DFT results

We ran r2SCAN meta-GGA on V_O with 2 added H near the a-SiO2/a-InGaZnO4 interface (0.7 Å into the a-InGaZnO4 from interface 2) (remark: one site in one model; the passivant doesn't stay bonded at the defect; its depth differs with its charge; this method missed its lab check) and found that its O-H bond length, charge state +4 is 0.971 Å, its ν̃_harm(O-H), charge state +4 is 3651 cm⁻¹, its anharmonically corrected O-H stretching frequency, q = +4 is 3456 cm⁻¹, its harmonic ν̃(O–D) for defect charge +4 is 2658 cm⁻¹ and its anharmonic O-D stretch wavenumber at charge state +4 is 2554 cm⁻¹.